Computed values

Formula	Symmetry	System	Theory	Theoretical density [g/cc]	Atomisation energy per atom [eV per atom]	lab value
rubidium gallium selenide Rb$_{5}$GaSe$_{4}$	Cmc2$_{1}$, no. 36	without spin polarization	DFT (PBE)	3.31	2.76	-
technetium chloride TcCl$_{4}$	P2/c, no. 13	-	r2SCAN+rVV10	3.27	3.42	TcCl4 (Pbca): density 3.3 g/cm³